{"compound": "reaction of adsorbed Si3H8 with adsorbed Cl to form adsorbed SiH3SiH2SiH2 and HCl on silicon-terminated RhSi(011) (MnP-type structure with b < a < c)", "method": "rev-vdW-DF2", "remark": "this method missed its lab check; only an estimate, as no saddle converged", "activation barrier with respect to the separately adsorbed reactants [eV]": 1.24}
{"compound": "ZnMe2 adsorbed on hydroxylated monoclinic HfO2(-111), with 2.3 terminal OH and 2.3 bridging OH per nm²", "system": "coverage 0.76 per nm², intact", "method": "r2SCAN+rVV10", "remark": "not checked against measurements", "binding energy to the surface (negative if bound) [eV]": -1.19}
{"compound": "wurtzite gallium mononitride", "system": "interstitial gallium (Ga(i)), charge state +1", "method": "DFT (r2SCAN)", "remark": "such values missed their lab check", "defect-induced change in the 1s binding energy of one nitrogen atom 1.9 Å from the center of the defect (initial-state model, relative to the perfect crystal) [eV]": -0.06, "mean initial-state N 1s binding energy shift of 2 atoms at 2.1 Å from the defect centre, relative to the pristine crystal [eV]": 1.06, "mean initial-state N 1s binding energy shift of 2 atoms at 2.8 Å from the defect centre, relative to the pristine crystal [eV]": 0.05, "defect-induced change in the 1s binding energy of one nitrogen atom 3.1 Å from the center of the defect (initial-state model, relative to the perfect crystal) [eV]": 0.49, "defect-induced change in the 1s binding energy of one nitrogen atom 3.5 Å from the center of the defect (initial-state model, relative to the perfect crystal) [eV]": 0.58, "defect-induced change in the 1s binding energy of one nitrogen atom 3.6 Å from the center of the defect (initial-state model, relative to the perfect crystal) [eV]": 0.58}
{"compound": "H3SiNMe2 adsorbed on the clean Pt(111) surface", "system": "coverage 0.94 per nm², reacted: split into SiC2H6N (on Pt) and 3 × H (on Pt), 3 Si-H bonds opened", "method": "vdW-DF2", "min. d(Si–Pt), adsorbate Si to surface Pt [Å]": 2.31}
{"compound": "short-circuited TaC(111)/AlN(0001)/TaC(111) capacitor with a wurtzite film and Ta-terminated electrodes", "system": "8 cation monolayers, single-domain state, abrupt contacts to rs-TaC strained onto the film", "method": "r2SCAN+rVV10", "remark": "not checked against measurements", "minimum in-plane principal strain applied to the electrode to match the film (positive for tension) [%]": -1.5, "higher principal epitaxial strain of the electrode on the film (tensile positive) [%]": -1.5}
{"compound": "3R-MoS2", "space_group": "R3m", "system": "Sn on S's site, on the 3a site with 3 Mo neighbours at a mean 2.40 Å", "method": "hybrid DFT (HSE06)", "nearest-neighbour Sn–Mo distance, charge state 0 [Å]": 2.95, "Δr(Sn) from the lattice site, q = 0 [Å]": 0.70, "nearest-neighbour Sn–Mo distance, charge state -1 [Å]": 2.77, "Δr(Sn) from the lattice site, q = -1 [Å]": 0.50, "nearest-neighbour Sn–Mo distance, charge state -2 [Å]": 2.81, "Δr(Sn) from the lattice site, q = -2 [Å]": 0.53}
{"compound": "low-density a-InGaZnO4 model with ρ = 4.75 g·cm⁻³", "system": "Ga atom (neighbours O at 1.82, 1.83, 1.84 and 1.88 Å; nearest metal Ga at 2.88 Å), quenched, defect-free, sample ID 1", "method": "DFT (r2SCAN)", "remark": "not checked against measurements; a learned potential made the glass", "initial-state Ga 1s core-level shift (CLS) from the mean Ga binding energy in the defect-free film [eV]": -0.28}
{"compound": "the reaction HCl* + O* → OH* + Cl* on Mo/Si-terminated tetragonal MoSi2(110)", "method": "optB88-vdW//rev-vdW-DF2", "remark": "the same calculation in rev-vdW-DF2 missed its lab check; the saddle has no imaginary mode on a rigid slab", "activation barrier with respect to the separately adsorbed reactants [eV]": 0.18}
{"compound": "H2Se on O-precovered Ru(0001) (quarter monolayer, hcp hollows, 2×2 periodicity)", "system": "molecular adsorbate, areal density 0.99 nm⁻²", "method": "r2SCAN+rVV10", "remark": "not checked against measurements; at best metastable, as a reacted form is lower in r2SCAN+rVV10", "binding energy to the surface (negative if bound) [eV]": -1.45}
{"compound": "gas-phase dissociative electron attachment e⁻ + SeEtCl → SeEt + Cl⁻", "method": "B2GP-PLYP-D3(BJ)//ωB97X-D3(BJ)", "remark": "not checked against measurements", "minimum energy thermochemically required for the reaction at 0 K [eV]": -0.90}
{"compound": "monoclinic (P21/c) HfO2 with Lu on 6.25% of the cation sites and Nb on 6.25% of the cation sites", "system": "stress-free, one quasi-random Hf28Lu2Nb2O64 cell", "method": "r2SCAN+rVV10", "remark": "not checked against measurements", "energy relative to the polar orthorhombic Pca2_1 phase [meV per formula unit]": -39.2}
{"compound": "amorphous Si3N4 surface with 4.3 NH2 and 4.3 NH groups per nm²", "system": "B atom (in B2H6; bonded to 3 H, and to N of the surface) of reacted B2H6 (rearranged), θ = 0.86 nm⁻²", "method": "HSE06 ΔSCF on r2SCAN+rVV10 geometries", "remark": "not checked against measurements; one small patch, and a learned potential made the glass; the surface is metastable, as it has a lower form; other products may be lower", "B 1s XPS chemical shift referenced to the B atom bonded to B and 4 H in the free B2H6 molecule [eV]": -3.46}